DFT results

Ag₃Pd₂Sc₃ (P6̄2m) / r2SCAN / C_abs/V of a small sphere in water (400–700 nm) 25 μm²/μm³ / C_abs/V of a small sphere in water (700–1350 nm) 6.0 μm²/μm³